HSE06+D3(BJ) gives F5 Ge1 Sb1 (#1) a calculated width of the largest electronic gap close to EF of 5.608 eV and a calculated occupied-unoccupied gap of 5.608 eV.
HSE06 gives Be3 S2 Se2 Zn1 (#35) a calculated width of the largest electronic gap close to EF of 3.375 eV and a calculated occupied-unoccupied gap of 3.375 eV.